First-principles data

| Compound | Space group | Method | Result | experimental value |
|---|---|---|---|---|
| pyrite-type PtP2 | Pa-3 | DFT-HSE06 | theoretical E_g 1.7 eV | - |
| Cs2NaLaBr6 | I4/m | HSEsol | theoretical lowest direct bandgap 5.66 eV; crystallographic density D_x 4.01 g/cm3 | Cs2NaLaBr6 (elpasolite): density 3.9 g/cm³ (approximate value, Ce-doped) |